DFT results

single gas-phase pair of neutral C and Cs atoms, collision: head-on, energy: CM frame, electronic state: lowest found
functional: scalar-relativistic ωB97M-V
remark: not checked against measurements
distance of closest approach r_0 at E = 1000 eV: 0.4408 Å
distance of closest approach r_0 at E = 3000 eV: 0.2785 Å

unpassivated silicon (100) in the p(2×2) tilted-dimer structure, N atom (in C3H8N; bonded to 2 C, and to Si of the surface) of the adsorbed product of the step Hf(NEtMe)4 → Hf(NEtMe)3* + NEtMe*, surface coverage 0.85 nm⁻²
functional: PBEsol ΔSCF on r2SCAN+rVV10 geometries
remark: not checked against measurements; the product may have lower forms
nitrogen 1s core-level shift (CLS) from the N site with 2 C and one Hf as nearest neighbours in an isolated Hf(NEtMe)4 molecule: 0.16 eV

bare m-HfO₂(1̄11) surface, Cl atom (bonded to B, and to Hf of the surface; one of 2 alike) of intact adsorbed BCl3, surface coverage 0.76 nm⁻²
functional: PBEsol ΔSCF on r2SCAN+rVV10 geometries
remark: its lab check passed, but had no case like this
Cl 2p3/2 BE (vs. E_vac of the adsorbate-free surface, one-point calibration to experiment): 204.21 eV

third transition state in the aqueous cleavage of the Si-F bond of SiF3-F by HO2⁻ (keeping its O-O bond), 3 further explicit waters, etchant at 1 mol/L, associative path; at this point: 3 H transfers
functional: B3LYP-D4/C-PCM
r(Si–F_leaving): 1.707 Å
magnitude of the imaginary wavenumber: 702 1/cm